Computed values

compound & case & method & remark & result \\
\hline
hydroxylated α-Al$_2$O$_3$(0001) surface with 15.3 bridging OH groups per nm² & Si atom (in C4H10O2Si; bonded to 2 O, and to 2 O of the surface) of the adsorbed product of the step O-H* + O-Si(OEt)3* → (O)2Si(OEt)2* + EtOH (earlier: Si(OEt)4 binds at O-H and loses OEt as EtOH), surface coverage 0.73 nm⁻² & r2SCAN+rVV10 & the product may have lower forms & shortest bond length Si-O 1.64 Å; longest bond length Si-O 1.66 Å; shortest bond length Si-O (to the surface) 1.60 Å; longest bond length Si-O (to the surface) 1.63 Å; height above the adsorbate-free surface's top heavy atom 1.2 Å \\
dehydrated a-SiO$_2$ surface carrying free OH groups (1.4 per nm²) alongside strained, exposed Si atoms & surface Si atom (bonded to 4 O, and to N of the adsorbate; 1.0 Å below the adsorbate-free surface's top heavy atom) beside intact adsorbed Zr(NMe2)4, surface coverage 0.69 nm⁻² & r2SCAN+rVV10 & one small patch, and a learned potential made the glass; the surface is metastable, as it has a lower form & shortest bond length Si-O 1.67 Å; longest bond length Si-O 1.79 Å; bond length Si-N (to the adsorbate) 1.87 Å \\